Br$_2$O$_6$Zn (P3) was studied in r²SCAN+rVV10, where its formation energy equals -0.2 eV per atom.
Within DFT-r2SCAN, B$_6$Co$_2$Gd (Immm) is found to have a shear modulus of 154 GPa and a Young's modulus of 381 GPa.
Within r²SCAN+rVV10, averaged at 300 K, BrGaTe (Pnnm) is found to have a mean hole mass of 0.81 mₑ.
Within DFT-r2SCAN, Na$_2$O$_{20}$PSi$_2$Sr$_2$Ti$_4$V (C2) is found to have a net magnetic moment of 0.0 μB per atom.